Simulation summary

Task: estimate the r2SCAN+U result for RbCe(SO4)2·H2O (P2_1/c).
Answer: formation energy -2.12 eV/atom

Task: estimate the r2SCAN+rVV10 result for Na2S4SbTl (P-42_1c).
Answer: energy above hull 0.0 meV/atom, cohesive energy 3.24 eV/atom, density 4.25 g/cm³ and formation energy with spin-orbit coupling -0.751 eV/atom

Q: What does DFT-r2SCAN give for Rh2Y5 (C2/c)?
A: The electrons per atom (filled shells, Y 4d) is 2.0, the band centre from the Fermi level (filled shells, Y 4d) is -1.73 eV, the electrons per atom (filled shells, Rh 4d) is 8.4 and the band centre from the Fermi level (filled shells, Rh 4d) is -2.73 eV.

Task: estimate the DFT-r2SCAN result for InPd12Y3 (P4/mmm).
Answer: resistivity times mean free path along worst axis 26.3 ×10⁻¹⁶ Ω m²